Calculated properties

MgO (Fm-3m), N on O's site next to N on O's site, charge +2, spin 1, about D2h symmetry, nucleus: Mg with 5 O at 2.03 to 2.11 Å and 1 N at 2.34 Å, 2.34 Å from the atom with the most spin, mean of 4 alike / HSE / quadrupole coupling eQVzz/h of ²⁵Mg 4.47 MHz / field-gradient asymmetry η 0.25 / net spin on the atom (in its Voronoi cell) 0.025 electrons / net s spin on the atom (in its PAW sphere) 0.002 electrons / net p spin on the atom (in its PAW sphere) 0.004 electrons / net d spin on the atom (in its PAW sphere) 0.002 electrons